Calculated properties

r2SCAN meta-GGA gives the (11-1) surface of pseudowollastonite-type SrGeO3 (C2/c) (ending in O over GeO, O and 2 Sr) a surface energy σ of 0.8 J m⁻².
r2SCAN with HSE06 band edges gives Ag vacancy in AgNO3 (R3c) (remark: further charges may be stable) a zero-phonon energy for electron capture at a centre of charge 0 of 2.23 eV, a Franck–Condon shift for electron capture at charge 0 of 0.87 eV, an average phonon energy for electron capture in charge state 0 of 69 meV, a classical electron capture barrier for charge state 0 of 0.54 eV, an emission maximum assuming radiative electron capture by a center of charge 0 of 1.37 eV and a 300 K emission peak width (FWHM) for capture of a CBM electron by the 0 charge state of 0.62 eV.
HSE06 hybrid DFT gives Lu on Hf's site next to interstitial F in monoclinic HfO2 (P21/c) (remark: Lu_Hf–F_i(0) can rearrange into a lower defect; the host may rearrange around Lu_Hf–F_i(0); the host may rearrange around Lu_Hf–F_i(-1); Lu_Hf–F_i can rearrange into a lower defect) an acceptor level (0/-) above E$_v$ of 0.85 eV and an acceptor level (0/-) below E$_c$ of 4.84 eV.
r2SCAN meta-GGA predicts that the (010) surface of TiCoB3 (Cmcm) (ending in Co over B) has an E$_{vac}$ − E$_F$ of 5.0 eV.
r2SCAN with HSE06 band edges predicts that a Se$_\text{i}$ center in zinc selenogallate (P$\bar{4}$2m) (remark: further charges may be stable) has a zero-phonon energy for electron capture at a centre of charge +2 of 1.53 eV and a Franck–Condon shift for electron capture at charge +2 of 1.13 eV.
r2SCAN with HSE06 band edges predicts that a V$_\text{Si}$ center in Rb$_2$Li$_2$SiO$_4$ (P$\bar{1}$) (remark: further charges may be stable) has an unpaired-spin count for q = -4 of 0.00.
r2SCAN+rVV10 gives Bi$_2$SnTe$_4$(10$\bar{1}$7) surface (R$\bar{3}$m) (top layer Te, then Bi$_2$SnTe$_2$, from the bulk band edges) an E$_{vac}$ − E$_{CBM}$ of 4.0 eV.
HSE06 hybrid DFT gives a chemically disordered alloy of LaLu$_{0.875}$Sc$_{0.125}$O$_3$ (Pnma) a calculated band gap with SOC of 5.93 eV, a calculated minimum direct band gap of 6.23 eV, a calculated band gap bowing parameter of 1.14 eV and an E$_g$ bowing b including spin-orbit effects of 1.40 eV.
HSE06 hybrid DFT predicts that the (01-12) surface of B6O (R-3m) (ending in B over 2 B, from the bulk band edges) has a VBM depth below vacuum of 6.2 eV.
HSE06 hybrid DFT gives a C$_\text{O}$ center in pretulite (scandium(III) phosphate) (remark: further charges may be stable) an acceptor level (0/-) above E$_v$ of 3.70 eV, an acceptor level (0/-) below E$_c$ of 2.99 eV, a double acceptor level (-/2-) above E$_v$ of 4.78 eV and a double acceptor level (-/2-) below E$_c$ of 1.92 eV.
r2SCAN+rVV10 predicts that cobalt iron telluride (CoFeTe4) (P2/m, #10) has a V/N of 23 Å^3/atom.
r2SCAN meta-GGA gives a neutral V$_\text{W}$ center in TaW$_3$ (P4/mmm) (2e site (0, 0.5, 0.5), under W-rich conditions) a formation energy of 4.0 eV.